| Crystal | Case | Functional | Remark | Result |
|---|---|---|---|---|
| amorphous MoO3, OH coverage 4.1 nm⁻² (native MoOx model) | reaction O-H* + HfCl4 → O-HfCl3* + HCl at a full inhibitor layer of 3-hexyne (bound by hexyne + H* → C6H11*; 2.7 per nm²), less one molecule per cell,, 1.46 nm² cell, gas at 10 Pa | transition-state theory on r2SCAN+rVV10 | not checked against measurements; a surface atom is drawn up, over an unknown barrier; from a constrained structure, not a true saddle; one patch of a glass that a learned potential made; the products lie above the transition state; with estimated vibrations | log10 of the net rate per site in s⁻¹, ignoring competing reactions (150 °C) 3.1; log10 of the net rate per site in s⁻¹, ignoring competing reactions (250 °C) 3.1; log10 of the net rate per site in s⁻¹, ignoring competing reactions (350 °C) 3.0 |
| Si(100)-(2×1), with one Cl on each dimer atom | etch step (*Si)2SiCl2 + H2O(g) → (*Si)SiCl2(OH) + *SiH (H2O breaking the Si-Si back bond; once the site has reacted with 1 Cl2), 1.18 nm² cell | transition-state theory on HSE06-D3(BJ)//r2SCAN+rVV10 with a ωB97M-V cluster correction | r2SCAN+rVV10 missed its lab check on barriers; includes the strain of a crowded layer | log10 of the rate of crossing the barrier in s⁻¹ (from the gas at 1 Torr, per free site, 25 °C) -2.3; log10 of the rate of crossing the barrier in s⁻¹ (from the gas at 1 Torr, per free site, 250 °C) -0.8; log10 of the rate of crossing the barrier in s⁻¹ (from the gas at 1 Torr, per free site, 600 °C) 0.1; log10 of the rate constant of crossing the barrier in s⁻¹ (from the adsorbed state, 25 °C) 3.4 |
| InGaZnO4 (amorphous, low density, 4.75 g/cm³) | O atom (of those within 4 Å) whose 1s level changes most at an O vacancy (charge 0) | r2SCAN | such values missed their lab check; a learned potential made the glass; some sites aren't minima in HSE06; some sites include a lasting rearrangement of the glass | size of the quadrupole coupling C_Q of ¹⁷O (mean over 30 sites) 4.54 MHz; size of the quadrupole coupling C_Q of ¹⁷O (lowest of 30 sites) 2.64 MHz; size of the quadrupole coupling C_Q of ¹⁷O (highest of 30 sites) 6.23 MHz; scatter (1σ) of the size of the quadrupole coupling C_Q of ¹⁷O (over 30 sites) 0.96 MHz; size of the quadrupole coupling C_Q of ¹⁷O (mean over the 5 sites where it's bonded to 2 In and 1 Ga) 4.91 MHz; size of the quadrupole coupling C_Q of ¹⁷O (mean over the 5 sites where it's bonded to 2 In and 1 Zn) 4.72 MHz |
| splitting of Hf(NH)I2* into HfI2* + NH* on the mixed hafnium/nitrogen-terminated HfN(100) surface | - | r2SCAN+rVV10//rev-vdW-DF2 | this method puts whole depositions too far uphill; the program warned about an electronic state | reaction energy (each species adsorbed separately) 1.68 eV |
| bare Mo(110) | reaction BuSH → C4H9S* + H* (by C-H scission; BuSH = butanethiol), 1.12 nm² cell | optB88-vdW//r2SCAN+rVV10 | r2SCAN+rVV10 missed its lab check on barriers | activation barrier (from the adsorbed state) 0.74 eV; transition-state energy (relative to the separated reactants) -1.11 eV |
| zincblende Si0.5Ge0.5 | Rh substituting for Si (RhSi), an ordered alloy, in its lowest form at each charge | r2SCAN | the same atoms are lower as another defect; not checked against measurements | relaxation volume (charge 0) -1.0 Å³; slope of the formation energy with tensile biaxial strain in the (001) plane (charge 0, minimum over orientations) -32 meV/%; slope of the formation energy with tensile biaxial strain in the (001) plane (charge 0, maximum over orientations) 26 meV/%; slope of the formation energy with tensile strain under uniaxial stress along [110] (charge 0, minimum over orientations) -60 meV/%; slope of the formation energy with tensile strain under uniaxial stress along [110] (charge 0, maximum over orientations) 29 meV/% |
| clean m-HfO2(-111) | Si atom (in SiH3; bonded to 3 H, and to O of the surface) of reacted trisilylamine (split into SiH3 (on O) and H6NSi2 (on Hf)), coverage 0.76 per nm² | r2SCAN+rVV10 | other products may be lower | shortest bond length Si-H 1.48 Å; longest bond length Si-H 1.49 Å; bond length Si-O (to the surface) 1.64 Å; height above the adsorbate-free surface's top heavy atom 1.5 Å |
| Ru(0001) (clean surface) | ordered monolayer of the phosphonic acid C4H11O3P (R-PO(OH)2 → RPO3* + H2, R = butyl), 3.97 molecules per nm², 1 per cell | rev-vdW-DF2 | - | number of gauche bonds in the tails 0 per cell; mean number of bonds to the surface 3 per molecule; mean bond length from the molecule's O to the surface's Ru 2.05 Å |